Calculated properties

Calculations on Co incorporated on the Zn sublattice (Co_Zn) in tetragonal AgZnVO₄ (space group I-4, #82) with r2SCAN with HSE06 band edges (remark: further charges may be stable) yield a transition level above valence band (+2/+1) of 0.26 eV, a transition level below conduction band (+2/+1) of 3.50 eV, a transition level above valence band (+1/0) of 1.26 eV and a transition level below conduction band (+1/0) of 2.50 eV.

Calculations on a Se interstitial (Seᵢ) in cubic Mg₃HgSe₄ (space group P-43m, #215) with HSE06 (remark: further charges may be stable) yield a transition level above valence band (+2/0) of 0.47 eV and a transition level below conduction band (+2/0) of 1.86 eV.

Calculations on Se on Si's site in SiSe2 (space group P21/c) (site 4e at 0.34 0.15 0.72) with r2SCAN+rVV10 with HSE06 band edges yield a unpaired electrons (charge +2) of 0.00, a unpaired electrons (charge +1) of 1, a unpaired electrons (charge 0) of 0.00, a unpaired electrons (charge -1) of 1 and a unpaired electrons (charge -2) of 0.00.

Calculations on the (010) surface of RuSbS (space group P21/c) (ending in SbS over Ru) with r²SCAN yield an outer atoms move out from slab middle (Sb) of 0.07 Å and an outer atoms move out from slab middle (S) of -0.03 Å.

With r²SCAN, we obtain for tetragonal CdZnS₂ (100) (space group P-4m2, #115) (outermost layer ZnS, subsurface CdS, from the bulk band edges) an electron affinity of 4.39 eV.

Calculations on the (001) surface of Tl2Cu2Hf3Se8 (space group C2/m) (ending in Se over Hf and Se, from the bulk band edges) with r2SCAN+rVV10 yield an ionization energy of 5.38 eV.

Calculations on Ti incorporated on the Nb sublattice (TiNb) in cubic Ba₂AlNbO₆ (space group Fm-3m, #225) with r2SCAN with HSE06 band edges yield a zero phonon line (electron capture at charge 0) of 3.61 eV, a relaxation energy (electron capture at charge 0) of 0.90 eV, a mean phonon energy (electron capture at charge 0) of 57 meV, a lower bound on the Huang Rhys factor (electron capture at charge 0) of 15.7, a classical barrier to nonradiative capture (electron capture at charge 0) of 2.03 eV and an emission peak if radiative (electron capture at charge 0) of 2.71 eV.

With r²SCAN, we obtain for an As–Ga defect pair (AsGa–GaAs) in ZB GaAs a lowest energy found relative to the nearest pair (charge 0, 4.7 Å apart) of 1.52 eV.

With r2SCAN with HSE06 band edges, we obtain for F incorporated on the S sublattice (FS) in orthorhombic AgZnPS₄ (space group Pna2₁, #33) (position 4a, x/a = 0.17, y/b = 0.95, z/c = 0.85) a transition level above valence band (+1/-1) of 1.87 eV and a transition level below conduction band (+1/-1) of 1.52 eV.

Calculations on C incorporated on the O sublattice (CO) in orthorhombic Nb₂O₂(SO₄)₃ (space group Pna2₁, #33) (position 4a, x/a = 0.21, y/b = 0.47, z/c = 0.04) with HSE06 yield a transition level above valence band (-1/-2) of 4.64 eV and a transition level below conduction band (-1/-2) of 0.11 eV.

Calculations on orthorhombic BaCu₃O₄ (111) (space group Cmmm, #65) (outermost layer O, subsurface Cu) with r²SCAN yield an outer atoms move out from slab middle (O) of -0.42 Å.

Calculations on cubic Sc₃GaC (111) (space group Pm-3m, #221) (outermost layer half a plane of C, subsurface Sc₃Ga) with r²SCAN yield a work function of 4.31 eV.

Calculations on Se incorporated on the As sublattice (SeAs) in wurtzite AlAs (space group P6₃mc, #186) with HSE06 (remark: further charges may be stable) yield a transition level above valence band (+1/-1) of 2.29 eV and a transition level below conduction band (+1/-1) of 0.10 eV.

Calculations on Bi on the Ti site (BiTi) in α-Bi₂Ti₄O₁₁ (at (0.15, 0.26, 0.02), Wyckoff 8f) with r2SCAN with HSE06 band edges yield a zero phonon line (hole capture at charge 0) of 2.18 eV, a relaxation energy (hole capture at charge 0) of 1.21 eV, a mean phonon energy (hole capture at charge 0) of 47 meV, a classical barrier to nonradiative capture (hole capture at charge 0) of 0.20 eV, an emission peak if radiative (hole capture at charge 0) of 0.98 eV and an emission width at 300 K (hole capture at charge 0) of 0.66 eV.

With HSE06, we obtain for orthorhombic LuBiO₃ (010) (space group Pnma, #62) (outermost layer half a plane of BiO, subsurface O, from the bulk band edges) an electron affinity of 1.36 eV.

With r²SCAN, we obtain for tetragonal ThZn₄ (101) (space group I4/mmm, #139) (outermost layer Zn, subsurface Zn and Th) an outer atoms move out from slab middle (Zn) of -0.01 Å.

With r2SCAN+rVV10, we obtain for tetragonal BaSr₃Pt (space group I4mm, #107) a formation energy of -0.44 eV/atom.

Calculations on monoclinic FeGe₂ (10-1) (space group C2/m, #12) (outermost layer Ge, subsurface Ge and Fe) with r²SCAN yield a tensile surface stress averaged over directions of -0.1 N/m.

Calculations on orthorhombic Sc₇AsS₅ (130) (space group Cmcm, #63) (outermost layer ScAs (out of Sc₃As), subsurface 2 Sc (out of Sc₃As) and 2 S) with r²SCAN yield an outer atoms move out from slab middle (As) of 0.00 Å and an outer atoms move out from slab middle (Sc) of -0.33 Å.

Calculations on tetragonal HoRh₂Ge₂ (103) (space group I4/mmm, #139) (outermost layer Rh, subsurface Ge) with r²SCAN yield a tensile surface stress averaged over directions of 0.0 N/m.

Calculations on orthorhombic CuMgO₂ (201) (space group Cmme, #67) (outermost layer O, subsurface Cu₂Mg₂O₂, from the bulk band edges) with r²SCAN yield an electron affinity of 3.70 eV.

Calculations on N on O's site in BaW2TeO9 (space group P21) (site 2a at 0.21 0.68 0.06) with r2SCAN with HSE06 band edges yield an emission width at 300 K (electron capture at charge 0) of 0.67 eV.

Calculations on Sn on Bi's site in Bi7Nb3O18 (space group P1) (site 1a at 0.91 0.71 0.41) with HSE06 yield a transition level above valence band (+1/-1) of 1.75 eV and a transition level below conduction band (+1/-1) of 1.50 eV.

With r2SCAN with HSE06 band edges, we obtain for C on N's site in Zn2VN3 (space group Cmc21) (site 4a at 0 0.35 0.85) a transition level above valence band (0/-1) of 0.94 eV and a transition level below conduction band (0/-1) of 1.41 eV.